Calculated properties

Within PBEsol ΔSCF on r2SCAN geometries, a V_{Te} center in CdTe (charge 0, atom: Te with 4 Cd at 2.81 to 2.99 Å, 4.5 Å from the defect) (remark: such values missed their lab check, which had only other elements) is found to have a binding-energy shift of the Te 3d photoemission peak from its position in the defect-free material of -0.20 eV.